DFT results

r²SCAN gives a Si vacancy with added 3 H near the interface of SiO2 on Si0.75Ge0.25(001) strained to Si (3.5 Å into the Si0.75Ge0.25 from interface 1) (remark: one site in one model; a nearby site is lower; a lower state of another sort isn't counted; includes a wider rearrangement of the stack; not checked against measurements) a binding energy (positive if bound) relative to 3 separate atoms of interstitial H 8.3 Å into the Si0.75Ge0.25 (Fermi level at the VBM of Si0.75Ge0.25) of 5.98 eV and a binding energy (positive if bound) relative to 3 separate atoms of interstitial H 8.3 Å into the Si0.75Ge0.25 (Fermi level at mid-gap of Si0.75Ge0.25) of 6.57 eV.